First-principles data

* fluorite CaF2, Be at the Ca position: DD-RSH-CAM (remark: a charge may not be stable; the host's gap may be too wide) (2−/3−) CTL above the VBM 12.92 eV, (2−/3−) CTL below the CBM 0.42 eV, (3−/4−) CTL above the VBM 12.95 eV, (3−/4−) CTL below the CBM 0.39 eV